Computed values

hydroxyl-terminated monoclinic-phase HfO₂(-111) carrying 2.3 singly coordinated and 2.3 bridging OH groups per nm², after 0.8 OH groups per nm² were each replaced by one Cl, 1.31 nm² cell / r2SCAN+rVV10 / number of broken back bonds in the cell: 0.0
clean Cu(111) surface, surface Cu atom (bonded to 9 Cu, and to F of the adsorbate; level with the adsorbate-free surface's top heavy atom; one of 3 alike) beside reacted ClF (split into F (on Cu) and Cl (on Cu)), coverage 1.14 per nm² / r2SCAN on r2SCAN+rVV10 geometries (remark: other products may be lower) / Bader charge of Cu (ground state): 0.18 e / Bader charge of Cu (with the core hole, counting its charge): 0.67 e / range of the initial-state Cu 2p3/2 shifts over the like atoms (highest less lowest): 0.08 eV
Si-I, B–Bi complex (B_{Si}–Bi_{Si}), charge 0, atom: B with 3 Si at 2.06 to 2.07 Å and 1 Bi at 2.40 Å, part of the defect / HSE06 ΔSCF on r2SCAN geometries (remark: such values missed their lab check, which had only other elements; one k-point can split like atoms by about 0.3 eV) / core-level B 1s binding-energy shift (relative to B on Si's site at charge -1): 0.71 eV
monoclinic (P21/c) Hf0.5Zr0.5O2 with Gd on 6.25% of the cation sites and compensating vacancies on 1.56% of the O sites, clamped to the polar phase's (111) plane at +3% biaxial strain, in its own lowest orientation, one quasi-random Hf15Zr15Gd2O63 cell / PBEsol (remark: not checked against measurements) / shortest edge of the pseudocubic cell: 5.004 Å / middle edge of the pseudocubic cell: 5.164 Å / longest edge of the pseudocubic cell: 5.346 Å
wurtzite GaN (P6₃mc), As–vacancy complex (As_{N}–V_{N}), charge -1, atom: As with 4 Ga at 2.27 to 2.33 Å, part of the defect / r2SCAN ΔSCF (remark: such values missed their lab check) / core-level As 3d binding-energy shift (relative to As on Ga's site at charge +2): -5.33 eV / initial-state part of the As 3d shift (relative to As on Ga's site at charge +2): -5.29 eV / final-state (screening) part of the As 3d shift (relative to As on Ga's site at charge +2): -0.04 eV
aqueous cleavage of the Hf-N bond of Hf(NH2)3-NHHf(NH2)3 (a cluster model of a nitrogen-rich nitride of Hf) by H3PO4, 3 further explicit waters, etchant at 1 mol/L, a path on which the metal first binds the new group / LC-ωPBE-D3(BJ)/SMD//B3LYP-D4 (remark: this method missed its lab check; the change with temperature is unreliable; another path, with a much lower barrier, may be taken instead; the metal has fewer neighbors than in many solids, so may react far more easily than its film; the metal may hold too few waters; ωB97M-V's barriers on metals are below measured ones; forms with a further bridge, which can be much lower, were left out) / log10 of the Eyring rate per bond in s⁻¹ (80 °C, 1 mol/L of etchant): 0.7 / log10 of the Eyring rate per bond in s⁻¹ (160 °C, 1 mol/L of etchant): 3.0
AlN(0001) slab in which three of every four top aluminum atoms carry NH₂ and the fourth carries NH₃, reaction N-H* + HfCp2Cl2 → N-Hf(C5H5)Cl2* + CpH (with that N pulled off the surface, so that the unit has no bond to the surface; HfCp2Cl2 = dichlorobis(cyclopentadienyl)hafnium), 1.00 nm² cell / HSE06-D3(BJ)//r2SCAN+rVV10 (remark: r2SCAN+rVV10 missed its lab check on barriers; a higher saddle may lie on the way; a lower path may exist; the polar slab has an unscreened field) / activation barrier (from the adsorbed state): 3.17 eV / transition-state energy (relative to the separated reactants): 2.35 eV
InGaZnO₄ quenched into the amorphous state at 270 K ps⁻¹, O atom (bonded to 2 In and 1 Ga; 3.83 Å from the defect) at an O vacancy (charge 0; the missing O was bonded to 2 In and 2 Zn; nearest metals In at 1.4 Å, Zn at 2.0 Å, Zn at 2.0 Å, Zn at 3.3 Å and Ga at 3.3 Å) / r²SCAN (remark: not checked against measurements; a learned potential made the glass; the structure isn't a minimum in HSE06; includes a lasting rearrangement of the glass; with the core hole its sign may differ) / initial-state O 1s binding-energy shift (relative to its element's mean in the defect-free film): 0.38 eV / initial-state O 1s binding-energy shift (relative to the same atom without the defect): -0.07 eV
bare NiAl(110), surface Ni atom (bonded to 6 Al and 3 Ni, and to P of the adsorbate; 0.2 Å below the adsorbate-free surface's top heavy atom; one of 2 alike) beside reacted PCl3 (split into P (on Al and Ni) and 3 × Cl (on Al and Ni)), coverage 1.08 per nm² / PBEsol ΔSCF on r2SCAN+rVV10 geometries (remark: its lab check passed, but had no case like this; other products may be lower) / core-level Ni 2p3/2 binding energy (from the Fermi level, calibrated to one measured line): 852.82 eV / core-level Ni 2p3/2 binding-energy shift (relative to the substrate's own line): -0.05 eV
α-cristobalite SiO2(101) with 4.9 single silanols per nm², etch step (*O)3SiF + HF(g) + H2O(g) → (*O)2SiF2 + *OH + H2O(g) (HF breaking the Si-O back bond, with H2O as the proton's relay; biaxially strained by +4%), 1.76 nm² cell / r2SCAN+rVV10 / lower bound on the transition state's imaginary frequency: 80 cm-1
dissociation step acacH(ad) → acac(ad) + H(ad) on the Mo(321) facet, Hacac: acetylacetone (enol), acac: acetylacetonate / RPBE//rev-vdW-DF2 (remark: not checked against measurements) / reaction energy (each species adsorbed separately): -1.01 eV
amorphous Si3N4 with 4.3 NH2 and 4.3 NH per nm², reaction MoO2Br2 → MoO2Br2* (in which the surface's Si-N bond parts), 1.16 nm² cell / rev-vdW-DF2//r2SCAN+rVV10 (remark: r2SCAN+rVV10 missed its lab check on barriers; its edge-sharing tetrahedra may be unusually reactive; one patch of a glass that a learned potential made; the slab has a lower form) / activation barrier (from the adsorbed state): 1.19 eV / transition-state energy (relative to the separated reactants): -0.16 eV